At the transition-state theory with Eckart tunneling on PBE0-D3(BJ)//ωB97X-D3(BJ) level, the gas-phase ligand exchange Ru(C2H5)Cp(CO)2 + AlH3 → RuHCp(CO)2 + AlH2(C2H5) (remark: not checked against measurements) shows a log10 of the high-pressure-limit rate constant (cm³ molecule⁻¹ s⁻¹) at 100 °C of -27.1, a log10 of the high-pressure-limit rate constant (cm³ molecule⁻¹ s⁻¹) at 200 °C of -24.3, a log10 of the high-pressure-limit rate constant (cm³ molecule⁻¹ s⁻¹) at 300 °C of -22.4 and a log10 of the high-pressure-limit rate constant (cm³ molecule⁻¹ s⁻¹) at 400 °C of -21.1.
According to transition-state theory with Eckart tunneling on ωB97M-V//ωB97X-D3(BJ), the gas-phase reaction HfI4 + SiH3OH → Hf(OSiH3)I3 + HI (second reactant: a molecular model of a lone silanol, in its smallest model; surface modeled: silica) (remark: not checked against measurements) has a log10 of the high-pressure-limit rate constant (cm³ molecule⁻¹ s⁻¹) at 100 °C of -14.2, a log10 of the high-pressure-limit rate constant (cm³ molecule⁻¹ s⁻¹) at 200 °C of -14.2, a log10 of the high-pressure-limit rate constant (cm³ molecule⁻¹ s⁻¹) at 300 °C of -14.2 and a log10 of the high-pressure-limit rate constant (cm³ molecule⁻¹ s⁻¹) at 400 °C of -14.1.
According to transition-state theory with Eckart tunneling on PBE0-D3(BJ)//ωB97X-D3(BJ), the gas-phase oxidative addition Ir(C2H4)(acac) + NH3 → IrH(C2H4)(acac)(NH2) (acac: acetylacetonate) (remark: the same calculation in ωB97M-V missed its lab check on rates; overstated, as the saddle lies below the reactants; may be far slower at low pressure; the pair may be trapped as a complex) has a log10 of the high-pressure-limit rate constant (cm³ molecule⁻¹ s⁻¹) at 100 °C of -9.3, a log10 of the high-pressure-limit rate constant (cm³ molecule⁻¹ s⁻¹) at 200 °C of -9.2, a log10 of the high-pressure-limit rate constant (cm³ molecule⁻¹ s⁻¹) at 300 °C of -9.2 and a log10 of the high-pressure-limit rate constant (cm³ molecule⁻¹ s⁻¹) at 400 °C of -9.4.
At the transition-state theory with Eckart tunneling on ωB97M-V//ωB97X-D3(BJ) level, the gas-phase addition reaction of MoO2Cl2 with NH3 giving Mo(NH2O)(OH)Cl2 (remark: not checked against measurements; spin-contaminated; part of the path wasn't followed, so the barrier may be higher; needs a change of spin, so may be far slower; may be far slower at low pressure) shows a log10(k_∞/cm³ molecule⁻¹ s⁻¹) at 100 °C on the singlet surface of -54.8, a log10(k_∞/cm³ molecule⁻¹ s⁻¹) at 200 °C on the singlet surface of -46.1, a log10(k_∞/cm³ molecule⁻¹ s⁻¹) at 300 °C on the singlet surface of -40.4 and a log10(k_∞/cm³ molecule⁻¹ s⁻¹) at 400 °C on the singlet surface of -36.4.